compound & space group & system & functional & remark & result \\
\hline
BeCN2 & I-4m2 & Na_i defect & the study of a defect (r2SCAN, against HSE06's band edges) & - & defect formation energy at mid-gap under the most favorable growth conditions 2.68 eV; formation energy of the interstitial with the Fermi level at midgap, referenced to the pure element 1.33 eV \\
MgTaO4 & P-1 & (110) surface & r2SCAN+rVV10 & - & E_vac − E_VBM (semilocal DFT) 6.68 eV; electron affinity at the semilocal level 3.25 eV \\
Gd-Ni-Zn compound GdNiZn & P-62m & - & r2SCAN meta-GGA & - & crystallographic density D_x 8.71 g/cm³; signed distance to the hull of all other phases (positive above) 6 meV atom⁻¹; crystal binding energy relative to isolated atoms 3.76 eV/atom; total DOS at the Fermi energy 0.69 per eV per atom \\
Fe-Co-Pt compound Fe2CoPt5 & P4/mmm & - & r2SCAN meta-GGA & - & G-modulus 98 GPa; Young's modulus 259 GPa \\
AlSiTe3 & P-31m & elements: metals & r2SCAN+rVV10 & - & E_form of the lowest-energy stoichiometric antisite pair 1.42 eV \\
Zr-Ni-In compound ZrNi4In & F-43m & (100) face, no spin & GGA-PBEsol & - & E_surf 2.03 J m-2 \\
Pd-Cu-Ga compound Pd3Cu3Ga2 & P-4m2 & (113) face & r2SCAN meta-GGA & perhaps lowered by a distortion & E_surf 1.43 J m-2 \\
Mg3Ag6Ga & P21/m & - & r2SCAN meta-GGA & - & crystallographic density D_x 7.48 g/cm³; signed distance to the hull of all other phases (positive above) 17 meV atom⁻¹; crystal binding energy relative to isolated atoms 2.65 eV/atom; total DOS at the Fermi energy 0.26 per eV per atom \\
K6Si2O7 & P2_1/c & - & r2SCAN meta-GGA & - & G-modulus 23 GPa; Young's modulus 60 GPa \\
Y-Hf-Ir compound YHf3Ir2 & Fd-3m & - & r2SCAN meta-GGA & - & crystallographic density D_x 13.34 g/cm³; signed distance to the hull of all other phases (positive above) 193 meV atom⁻¹; crystal binding energy relative to isolated atoms 6.88 eV/atom; total DOS at the Fermi energy 0.97 per eV per atom \\
scandium platinum silicide ScPtSi & Pnma & - & GGA-PBEsol & - & mean atomic volume 16.3 Å^3/atom \\
Y5GaSe5 & C2/m & - & HSE06 hybrid DFT & - & computed E_g 0.00 eV \\
Sc-Ga compound Sc5Ga6 & Cmmm & - & r2SCAN meta-GGA & - & average energy of a set of vacancies 1.68 eV \\
cobalt nickel silicide CoNi7Si8 & P-1 & (11-2) face, no spin & GGA-PBEsol & - & E_surf 2.21 J m-2 \\
Sr-Au-Cd compound SrAuCd & Pnma & (210) face & r2SCAN meta-GGA & - & E_surf 0.62 J m-2 \\
mercury gallium telluride HgGa2Te2 & R-3m & (0001) face & HSE06, as a correction to r2SCAN+rVV10 & - & ionization energy I from DFT-HSE06 4.78 eV; electron affinity χ of the lowest-energy surface calculated with HSE06 4.10 eV \\
V2ZnC & P63/mmc & neutral C vacancy & r2SCAN meta-GGA & - & net moment change per monovacancy (ΔM_vac) 0.00 μ_B \\
zinc zirconium nitride ZnZr6N3 & P2_1/m & - & r2SCAN meta-GGA & - & G-modulus 83 GPa; Young's modulus 210 GPa \\
Ti-Ni-Cu compound TiNi2Cu & Pmmn & - & r2SCAN meta-GGA & - & G-modulus 72 GPa; Young's modulus 192 GPa \\
BaPb2Cl6 & P-31m & - & r2SCAN+rVV10 & - & magnetic moment per atom 0.00 μB per atom \\
vanadium molybdenum oxide V3Mo2O12 & Pbcn & - & r2SCAN meta-GGA & - & computed E_g 0.00 eV \\
ZrGa3 & Pm-3m & - & r2SCAN+rVV10 & - & magnetic moment per atom 0.00 μB per atom \\
In2SrTe2Se2 & Cccm & Br_Se defect & the study of a defect in HSE06 (with r2SCAN+rVV10's lattice and size correction) & - & HSE06 defect acceptor level above the VBM 1.83 eV; HSE06 depth of the defect's deepest level from the nearer band edge 0.35 eV; Br donor level below the conduction band minimum (HSE06) 0.35 eV \\
bismuth aluminum sulfide BiAlS3 & Ama2 & P_i defect & the study of a defect in DD-RSH-CAM (with r2SCAN+rVV10's lattice and size correction) & - & DD-RSH-CAM donor ionization energy 1.67 eV; DD-RSH-CAM acceptor ionisation energy of the defect, measured from the valence band edge 1.35 eV; DD-RSH-CAM depth of the defect's deepest level from the nearer band edge 1.35 eV \\